Computed values

Within r²SCAN+rVV10, NaSr<sub>4</sub>Ni<sub>4</sub>PtCu<sub>2</sub> (P-3m1) is found to have a formation energy of -0.1 eV atom⁻¹.
Zn<sub>6</sub>SbIO<sub>12</sub> (R-3) was studied in r²SCAN+rVV10, where its formation energy equals -1.4 eV atom⁻¹.
stannite CuZn<sub>2</sub>GaS<sub>4</sub> was studied in r²SCAN, where its formation energy equals -0.8 eV atom⁻¹.
Si<sub>8</sub>O<sub>17</sub> (Imm2) was studied in r²SCAN, where its formation energy equals -2.9 eV atom⁻¹.
Sc<sub>4</sub>SbSe<sub>2</sub> (Cmcm) was studied in r²SCAN, where its formation energy equals -1.4 eV atom⁻¹.
Within r²SCAN+rVV10, Ca3In4O9 (C2/m) is found to have a formation energy of -2.4 eV atom⁻¹.
Ta4PtZn2 (P6/mmm) was studied in r²SCAN, where its formation energy equals -0.3 eV atom⁻¹.
Within r²SCAN+rVV10, RuAsSe (P2<sub>1</sub>/c) is found to have a formation energy of -0.5 eV atom⁻¹.
MgH2 (P-3m1) was studied in r²SCAN+rVV10, where its formation energy equals -0.2 eV atom⁻¹. As measured, MgH2 (P42/mnm) has a formation enthalpy of -75 kJ/mol (298 K).
Within r²SCAN, Hf<sub>12</sub>Ga<sub>4</sub>Sn<sub>5</sub>B<sub>12</sub> (P31m) is found to have a formation energy of -0.7 eV atom⁻¹.
Within r²SCAN+rVV10, Al<sub>2</sub>SbAs (I-42d) is found to have a formation energy of -0.4 eV atom⁻¹.
Within HSE06, V<sub>2</sub>O<sub>3</sub> (Ia-3) is found to have a formation energy of -2.8 eV atom⁻¹. In the lab, V2O3 (R-3c) shows a formation enthalpy of -1219.4 kJ/mol, or -2.5276 eV/atom (298 K).
Within r²SCAN+U, Cu<sub>2</sub>WO<sub>4</sub> (Cmc2<sub>1</sub>) is found to have a formation energy of -1.5 eV atom⁻¹.
Cs<sub>2</sub>Te (Pnma) was studied in r²SCAN+rVV10, where its formation energy equals -1.3 eV atom⁻¹. In the lab, it shows a formation enthalpy of -361.42 kJ/mol (solution calorimetry).
Cu<sub>3</sub>Be<sub>5</sub>Fe<sub>2</sub>O<sub>5</sub> (P3m1) was studied in r²SCAN, where its formation energy equals -1.8 eV atom⁻¹.
Within r²SCAN+D4, Ti<sub>2</sub>(OH)<sub>2</sub>C (R-3m) is found to have a formation energy of -1.6 eV atom⁻¹.
Within r²SCAN, KTi18Ga6C9O6 (P-31m) is found to have a formation energy of -1.4 eV atom⁻¹.
Within r²SCAN, Y<sub>9</sub>CN<sub>5</sub>F<sub>6</sub> (Cm) is found to have a formation energy of -2.7 eV atom⁻¹.
olivine-type Mg<sub>2</sub>SnS<sub>4</sub> was studied in r²SCAN, where its formation energy equals -1.2 eV atom⁻¹.
HoInS<sub>2</sub> (R-3m) was studied in r²SCAN+rVV10, where its formation energy equals -1.6 eV atom⁻¹.
Within r²SCAN+rVV10, Ba3GeO (R-3) is found to have a formation energy of -1.3 eV atom⁻¹.
BaPtTe<sub>2</sub> (Cmcm) was studied in r²SCAN+rVV10, where its formation energy equals -1.1 eV atom⁻¹.
Within r²SCANh, zinc-blende InAs (F-43m) is found to have a formation energy of -0.4 eV atom⁻¹. In experiments on InAs (F-43m), the formation enthalpy is -58.6 kJ/mol, or -0.304 eV/atom (298 K).
Within r²SCAN+U+rVV10, LiCuO2 (P-1) is found to have a formation energy of -1.2 eV atom⁻¹.